As4 Ga4 Hg1 Se1 (R3m, rhombohedral), ε_[1-100] = +3.6%, uniaxial
functional: PBEsol
energy relative to the unstrained structure: 8.330 meV per atom
uniaxial normal stress (compression negative): 3.205 GPa

Co2 Ru1 Ta1 (I4/mmm, tetragonal), +1.6% biaxial strain parallel to (001)
functional: PET-OMat-S (machine-learned potential)
energy relative to the unstrained structure: 7.744 meV per atom
average in-plane normal stress (+ tensile, − compressive): 5.708 GPa

Al1 As6 In6 P1 (R3m, rhombohedral), -2% biaxial strain parallel to (0001)
functional: r2SCAN
energy relative to the unstrained structure: 9.317 meV per atom
average in-plane normal stress (+ tensile, − compressive): -2.792 GPa

ordered Ta1.5Nb0.5O3 (P-1, triclinic), ε_[100] = -1.2%, uniaxial
functional: PET-OMAD-S (machine-learned potential)
energy relative to the unstrained structure: 1.585 meV per atom
uniaxial normal stress (compression negative): -3.038 GPa

Cd1 Co1 Fe14 (Cmmm, orthorhombic), +1.2% biaxial strain parallel to (001)
functional: r2SCAN
remark: doubtful
energy relative to the unstrained structure: 3.130 meV per atom

As1 Nb1 (I4_1md, tetragonal), +2.25% [001]/[110] shear strain
functional: PBEsol
energy relative to the unstrained structure: 1.915 meV per atom
shear component of the stress tensor: 1.824 GPa

orthorhombic LaTaO4, uniaxial strain ∥ [100]: +3%, transverse dimensions constant
functional: PBEsol
energy relative to the unstrained structure: 13.93 meV per atom
uniaxial normal stress (compression negative): 10.91 GPa

chalcopyrite CuAlSe2 (I-42d), +0.5% uniaxial strain along [001]
functional: SCAN
energy relative to the unstrained structure: 0.074 meV per atom
uniaxial normal stress (compression negative): 0.258 GPa

Al1 Hf2 Mg1 Ni4 (P-3m1, trigonal), (10-10) in-plane biaxial strain of +1%, no out-of-plane cell relaxation
functional: MACE-MPA-0 (machine-learned potential)
energy relative to the unstrained structure: 3.177 meV per atom
average in-plane normal stress (+ tensile, − compressive): 3.331 GPa

Au3In (Pmmn), +0.75% biaxial strain in the (001) plane
functional: MACE-MPA-0 (machine-learned potential)
energy relative to the unstrained structure: 0.441 meV per atom
average in-plane normal stress (+ tensile, − compressive): 0.491 GPa

Pb3SnTe4 (C2/m), +1% biaxial strain in the (001) plane
functional: r2SCAN
energy relative to the unstrained structure: 1.771 meV per atom
average in-plane normal stress (+ tensile, − compressive): 0.837 GPa

As4 Ga3 In4 Sb3 (R3m, rhombohedral), (0001) in-plane biaxial strain of +2%, no out-of-plane cell relaxation
functional: r2SCAN
energy relative to the unstrained structure: 9.413 meV per atom
average in-plane normal stress (+ tensile, − compressive): 2.522 GPa

Ti5Ta (P-62m), -2.4% uniaxial strain along [0001]
functional: EAM (force field)
energy relative to the unstrained structure: 5.759 meV per atom
uniaxial normal stress (compression negative): -4.239 GPa

ordered In0.5Ga0.5P0.5As0.5 (Cm, monoclinic), ε_[001] = +1%, uniaxial
functional: PBEsol
energy relative to the unstrained structure: 0.658 meV per atom
uniaxial normal stress (compression negative): 0.928 GPa

MgCd3S2Se2 (R3m), +3% biaxial strain in the (0001) plane, other dimensions held
functional: PBEsol
energy relative to the unstrained structure: 17.46 meV per atom
average in-plane normal stress (+ tensile, − compressive): 4.531 GPa

Br5 Cs1 Sn2 (I4/mcm, tetragonal), ε_[110] = -3%, uniaxial
functional: PBEsol
energy relative to the unstrained structure: 3.334 meV per atom
uniaxial normal stress (compression negative): -1.073 GPa

SnO2 (Fd-3m), -1.2% uniaxial strain along [110]
functional: rigid-ion Morse (force field)
energy relative to the unstrained structure: 1.074 meV per atom
uniaxial normal stress (compression negative): -1.901 GPa

corundum-type Ga2O3, (10-10) in-plane biaxial strain of +2.4%, no out-of-plane cell relaxation
functional: GFN1-xTB (tight binding)
energy relative to the unstrained structure: 10.04 meV per atom
average in-plane normal stress (+ tensile, − compressive): 5.839 GPa

Ba1 La2 Nb2 O9 (I4/mmm, tetragonal), ε_[100] = +0.5%, uniaxial
functional: PBEsol
energy relative to the unstrained structure: 0.252 meV per atom
uniaxial normal stress (compression negative): 1.309 GPa

Ag1 Al4 Ir1 Sc2 (Amm2, orthorhombic), -1% biaxial strain parallel to (010)
functional: MACE-MPA-0 (machine-learned potential)
energy relative to the unstrained structure: 1.861 meV per atom
average in-plane normal stress (+ tensile, − compressive): -1.733 GPa

KCN5O2 (Cc), -0.5% biaxial strain in the (001) plane
functional: r2SCAN
energy relative to the unstrained structure: 0.170 meV per atom
average in-plane normal stress (+ tensile, − compressive): -0.152 GPa

Ga1 In1 S3 (P6_1, hexagonal), ε_[0001] = -1.5%, uniaxial
functional: PET-OMat-S (machine-learned potential)
energy relative to the unstrained structure: 0.755 meV per atom
uniaxial normal stress (compression negative): -0.661 GPa

Sc2CoRh3Sn2 (Fmmm), +1.5% uniaxial strain along [100]
functional: PET-OMat-S (machine-learned potential)
energy relative to the unstrained structure: 1.289 meV per atom
uniaxial normal stress (compression negative): 1.695 GPa

rutile VO2 (P42/mnm), +1.2% uniaxial strain along [110]
functional: SevenNet-l3i5 (machine-learned potential)
energy relative to the unstrained structure: 1.516 meV per atom
uniaxial normal stress (compression negative): 3.848 GPa

Cl2 F1 La1 (P6_3/mmc, hexagonal), +0.8% biaxial strain parallel to (0001)
functional: rev-vdW-DF2
energy relative to the unstrained structure: 1.436 meV per atom
average in-plane normal stress (+ tensile, − compressive): 1.194 GPa

ordered Ba0.5Sr0.5MgIn3 (C222, orthorhombic), -1.5% biaxial strain parallel to (001)
functional: PET-OMat-S (machine-learned potential)
energy relative to the unstrained structure: 2.845 meV per atom
average in-plane normal stress (+ tensile, − compressive): -1.055 GPa

Cl6 Cs2 Na1 Yb1 (Fm-3m, cubic), -2.4% biaxial strain parallel to (001)
functional: PBEsol
remark: 4f levels left out
energy relative to the unstrained structure: 6.450 meV per atom
average in-plane normal stress (+ tensile, − compressive): -1.442 GPa

Cu1 La2 O4 (Cmce, orthorhombic), +2% biaxial strain parallel to (001)
functional: PET-OMAD-S (machine-learned potential)
remark: doubtful: it relaxed to a cell whose proportions differ from the given one's by over 8%
energy relative to the unstrained structure: 6.130 meV per atom
average in-plane normal stress (+ tensile, − compressive): 2.922 GPa

In1 N1 (F-43m, cubic), +4.5% [110]/[001] shear strain
functional: r2SCAN
energy relative to the unstrained structure: 8.193 meV per atom
shear component of the stress tensor: 3.765 GPa

Pt4 S7 Se3 Zr1 (P3m1, trigonal), +1.6% biaxial strain parallel to (0001)
functional: r2SCAN+rVV10
energy relative to the unstrained structure: 6.312 meV per atom
average in-plane normal stress (+ tensile, − compressive): 3.143 GPa
mean density of states in a window of roughly ±0.4 eV centred on EF: 0.104 states/eV per atom

As1 S2 Sb2 (C2/m, monoclinic), +4.5% biaxial strain parallel to (100)
functional: LDA
energy relative to the unstrained structure: 23.80 meV per atom
average in-plane normal stress (+ tensile, − compressive): 3.585 GPa

Au1 Ni1 Sn8 (C222, orthorhombic), -3% biaxial strain parallel to (001)
functional: r2SCAN
remark: doubtful
energy relative to the unstrained structure: 21.43 meV per atom